Simulation summary

Within ωB97M-V/SMD//B3LYP-D4, TS3 of F⁻ attack on the Sc-O bond of the ScF2(H2O)-OSc(OH)2(H2O) cluster model of Sc2O3 in aqueous solution (3 further explicit waters, etchant at 1 mol/L, a path on which the metal first binds the new group; at this point: Sc-O breaks) is found to have a Sc-O Wiberg bond order (bond to the leaving group) of 0.08, an intrinsic atomic orbital charge on the central Sc of 1.44 e and an intrinsic atomic orbital charge on the leaving O of -0.70 e.
Within ωB97M-V/SMD//B3LYP-D4, Int2 (ScCl2(H2O)-OSc(OH)2(H2O) + H3PO4, Sc–O cleavage, Sc2O3 cluster model, aq.) (3 further explicit waters, etchant at 1 mol/L, a path on which the metal first binds the new group; at this point: with the bond whole and a new group other than water on the metal) is found to have a Sc-O Wiberg bond order (bond to the leaving group) of 0.21, an intrinsic atomic orbital charge on the central Sc of 1.14 e and an intrinsic atomic orbital charge on the leaving O of -0.70 e.